We ran harmonic transition-state theory on r²SCAN+rVV10//rev-vdW-DF2 on *AlHBr → *AlH + *Br over Mo(110) (remark: the same calculation in rev-vdW-DF2 missed its lab check on barriers; a bond is so stretched that an adsorbate may be little more than its pieces; no saddle, as the path falls straight to the products) and found that its base-10 logarithm of the forward reaction rate constant in s⁻¹ at 200 °C is 12.5, its base-10 logarithm of the forward reaction rate constant in s⁻¹ at 300 °C is 12.6 and its base-10 logarithm of the forward reaction rate constant in s⁻¹ at 400 °C is 12.6. We ran rev-vdW-DF2 on an adsorbed layer of oxygen atoms on ScSi(010) (Sc/Si-terminated, unit cell with c < a < b) (simulation cell of 1.16 nm² in the surface plane) (remark: not checked against measurements; lies above a mixture of thinner and denser layers in rev-vdW-DF2; the program warned about an electronic state) and found that its adsorbate formation energy averaged over the layer, 5.2 nm⁻², with the chemical potential set by O2(g) is -4.14 eV and its adsorbate formation energy averaged over the layer, 6.9 nm⁻², with the chemical potential set by O2(g) is -4.19 eV. We ran r²SCAN on an O atom (bonded to 2 In and 1 Ga; 3.65 Å from the defect) at interstitial H (charge -1; as a hydroxyl; nearest metals Ga at 2.2 Å, Zn at 2.2 Å, Ga at 2.5 Å, Zn at 2.6 Å and In at 3.1 Å) in amorphous In-Ga-Zn oxide (In:Ga:Zn = 4:2:3) (remark: not checked against measurements; a learned potential made the glass; metals trap two of the electrons, and in HSE06 such forms are almost never as stable as charge +1; includes a lasting rearrangement of the glass; without the cell's charged background, about 0.2 eV higher per unit of positive charge; with the core hole its sign may differ) and found that its O 1s XPS binding energy shift (initial-state approximation) referenced to the mean of all O sites in the defect-free film is 0.00 eV and its initial-state O 1s core-level binding energy shift relative to the same atom in the defect-free structure is -0.36 eV. When C2H6* → 2 CH3* on Rh(211) is calculated with harmonic transition-state theory on optB88-vdW//rev-vdW-DF2 (remark: the same calculation in rev-vdW-DF2 missed its lab check on barriers), the base-10 logarithm of the forward reaction rate constant in s⁻¹ at 200 °C is -2.6, the base-10 logarithm of the forward reaction rate constant in s⁻¹ at 300 °C is 0.0, the base-10 logarithm of the forward reaction rate constant in s⁻¹ at 400 °C is 1.9, the log10 of the backward rate constant in site⁻¹ s⁻¹ at 300 °C and unit coverages is -2.0 and the log10 of the reaction probability per incident gas molecule at 300 °C is -11.0. We ran ωB97M-V//ωB97X-D3(BJ) on gas-phase dissociative attachment (e + La(NH2)2 → NH2 + La(NH2)⁻) (remark: not checked against measurements) and found that its minimum energy thermochemically required for the reaction at 0 K is 3.43 eV. When the isolated neutral Na–K diatomic system (lowest-lying state found, unrestricted orbitals) is calculated with scalar-relativistic r²SCAN, the number of spin-up minus spin-down electrons with the atoms 2.8 Å apart is 0.00. We ran ωB97M-V//ωB97X-D3(BJ) on gaseous Hf(SiMe3)Cl3 (name: trichloro(trimethylsilyl)hafnium) and found that its r_rms of the orbital vacated on vertical ionisation is 1.9 angstrom. We ran r²SCAN on an O atom (bonded to 1 In and 2 Ga; 2.50 Å from the defect) at interstitial H (charge -1; as H on metal; nearest metals Ga at 1.5 Å, Ga at 2.7 Å, In at 2.8 Å, Ga at 3.0 Å and Ga at 3.0 Å) in a-In–Ga–Zn–O with cation ratio In:Ga:Zn = 1:2:1 (remark: not checked against measurements; a learned potential made the glass; usually not the lowest form at this charge; includes a lasting rearrangement of the glass; without the cell's charged background, about 0.2 eV higher per unit of positive charge; with the core hole its sign may differ) and found that its O 1s XPS binding energy shift (initial-state approximation) referenced to the mean of all O sites in the defect-free film is -0.18 eV and its initial-state O 1s core-level binding energy shift relative to the same atom in the defect-free structure is -0.01 eV. When gaseous CH3CH(CH3)CH(CH3)CH3 is calculated with PBE0-D3(BJ), the nearest-neighbour C–H distance is 1.090 angstrom, the maximum C-H bond length is 1.10 angstrom, the nearest-neighbour C–C distance is 1.520 angstrom and the r_max(C–C) is 1.54 angstrom. When an In atom (bonded to 5 O; 3.69 Å from the defect) at interstitial H (charge -1; as H on metal; nearest metals Zn at 1.6 Å, Zn at 2.0 Å, Zn at 2.5 Å, Zn at 2.7 Å and Zn at 3.1 Å) in a-In–Ga–Zn–O with cation ratio In:Ga:Zn = 1:1:4 is calculated with HSE06 on r²SCAN geometries (remark: such values missed their lab check, which had only other elements; a learned potential made the glass; usually not the lowest form at this charge), the quadrupole coupling constant C_Q of ¹¹⁵In is -221 MHz. When Co/Si-terminated CoSi2(110): SiH3OC(CH3)(CHC(CH3)(O))* -> SiH2OC(CH3)(CHC(CH3)(O))* + H* is calculated with RPBE//rev-vdW-DF2 (remark: it probably has a faster way to split), the saddle-point energy with respect to the gaseous reactant is 0.20 eV. When rock-salt SnAs (Fm-3m, No. 225) is calculated with r²SCAN (remark: not checked against measurements), the S_F, summed over both spins is 31.7 Å⁻², the mean Fermi velocity v_F is 15.2 ×10⁵ m/s and the density of states at the Fermi level is 0.310 states/(eV atom). When a surface Si atom (bonded to 3 Si, and to O of the adsorbate; 1.4 Å below the adsorbate-free surface's top heavy atom) beside reacted AlMe2(OiPr) (turned into C5H13AlFO (with F from the slab, on Si)) on dimerized Si(100) (2×1) with a monolayer of F, one on each dimer atom (adsorption density 0.85 nm⁻²) is calculated with r²SCAN ΔSCF on r²SCAN+rVV10 geometries (remark: its lab check passed, but had no case like this; other products may be lower), the BE(Si 2p3/2) relative to E_vac of the surface prior to adsorption (single-line experimental calibration) is 106.71 eV, the Si 2p3/2 core-level shift with respect to the substrate line is 1.17 eV, the Si 2p3/2 core-level shift excluding final-state screening, relative to the same line of the substrate is 0.87 eV and the final-state term of ΔE_B(Si 2p3/2) relative to the substrate peak is 0.30 eV. We ran r²SCAN on a Zn atom (bonded to 5 O; 1.93 Å from the defect) at an O vacancy (charge +2; the missing O was bonded to 1 Ga and 2 Zn; nearest metals Zn at 1.9 Å, Ga at 2.1 Å, Zn at 2.6 Å, Zn at 2.8 Å and Zn at 3.3 Å) in amorphous form of InGaZnO4 (remark: not checked against measurements; a learned potential made the glass; without the cell's charged background, about 0.2 eV higher per unit of positive charge; with the core hole its sign may differ) and found that its Zn 1s XPS binding energy shift (initial-state approximation) referenced to the mean of all Zn sites in the defect-free film is 0.14 eV and its initial-state Zn 1s core-level binding energy shift relative to the same atom in the defect-free structure is 0.28 eV. We ran HSE06 ΔSCF on r²SCAN+rVV10 geometries on a surface In atom (bonded to 5 O, and to S of the adsorbate; 0.8 Å below the adsorbate-free surface's top heavy atom; one of 2 alike) beside reacted EtSH (split into C2H5S (on In) and H (on O)) on clean In2O3(111) (bixbyite, space group Ia-3) (adsorption density 0.56 nm⁻²) (remark: its lab check passed, but had no case like this; other products may be lower) and found that its In 3d5/2 core-level shift with respect to the substrate line is 0.02 eV. When IrI3* on Ir(111) is calculated with RPBE//rev-vdW-DF2 (remark: the same calculation in rev-vdW-DF2 missed its lab check), the E_ads (negative if bound) is -4.01 eV and the formation energy relative to Ir(s), HI(g) and H2(g) is -2.48 eV. We ran r²SCAN+rVV10 on HBr on m-HfO2(-111) bearing 2.3 singly coordinated OH, 2.3 bridging OH and 2.3 molecular H2O per nm² (coverage 0.76 per nm², reacted: split into Br (on Hf) and H (on O), 1 Br-H bond opened) (remark: not checked against measurements; other products may be lower) and found that its E_ads for reactive adsorption from the gas phase (negative if exothermic) is -1.70 eV. We ran HSE06 on S substituting for Se in free-standing monolayer 1T-SnSe2 (remark: not checked against measurements) and found that its formation energy when neutral (from α-S and solid Se) is -0.05 eV. When the Ru_i defect in 3R-InSe is calculated with r²SCAN+rVV10, the nearest-neighbor Ru-In distance (charge state +1) is 2.75 angstrom. We ran PBEsol ΔSCF on r²SCAN+rVV10 geometries on a Mo atom (in Cl3HMo; bonded to H and 3 Cl, and to O of the surface) of the adsorbed product of the step O-MoCl4* + AlHMe2 → O-MoHCl3* + AlMe2Cl (earlier: MoCl5 binds at O-H and loses Cl as HCl) on (101) face of alpha-cristobalite SiO2 carrying 4.9 hydroxyls per square nanometre as single silanols (adsorption density 0.61 nm⁻²) (remark: not checked against measurements; the product may have lower forms; less sure, as electrons probably drifted into a level that the hole pulls down; about the mean of a spin-split line; functionals disagree widely; less sure for a transition metal in a compound) and found that its core-level Mo 3d5/2 binding-energy shift (relative to Mo bonded to 6 C in gaseous hexacarbonylmolybdenum) is 2.65 eV. We ran ωB97X-D3(BJ) on the product complex of the gas-phase reaction Hf(CH3O)3Cp + C6H5OH → Hf(OC6H5)(CH3O)2Cp + CH3OH (singlet; second reactant: a molecular model of a phenolic hydroxyl; surface modeled: an oxidised carbon mask, or a resist) and found that its H-O internuclear distance for the bond formed in going from reactants to products is 0.97 angstrom and its bond order (Mayer) of the H–O bond formed on going from reactants to products is 0.94. When missing O atom with 2 F atoms added, near the boundary of amorphous HfO2 on amorphous In2O3 (depth in a-In2O3 = 2.4 Å, relative to interface 1) is calculated with HSE06 (remark: one site in one model; a lower structure may be missing; not checked against measurements), the E_bind(2 F) referenced to free atoms, positive for binding, at E_F = E_V of a-In2O3 is 3.92 eV, the E_b relative to 2 free F atoms (positive if bound), E_F at midgap of a-In2O3 is 5.96 eV and the binding energy of 2 F relative to free atoms (positive = bound), with the Fermi level at the conduction band minimum of amorphous In2O3 is 8.00 eV. When the reaction Ru(tmm)(CO)3 → Ru(tmm)(CO)2* + CO* (Ru(tmm)(CO)3 = tricarbonyl(trimethylenemethane)ruthenium) at a full inhibitor layer of acetylacetone (enol) (bound by Hacac → C5H7O2* + ½ H2; 2.7 per nm²), less one molecule per cell, on bare Co(0001) (1.47 nm² cell, gas at 10 Pa) is calculated with transition-state theory on optB88-vdW//r²SCAN+rVV10 (remark: not checked against measurements; a higher saddle may lie on the way; from a constrained structure, not a true saddle; with estimated vibrations), the log10 of the surface reaction rate constant relative to the adsorbed state, k in s⁻¹, T = 250 °C is 4.8. We ran PBE0-D3(BJ)//ωB97X-D3(BJ) on the gas-phase ion-pair formation e⁻ + SiMe3(O2CH) → SiMe3⁺ + O2CH⁻ + e⁻ (remark: not checked against measurements) and found that its minimum energy thermochemically required for the reaction at 0 K is 7.99 eV.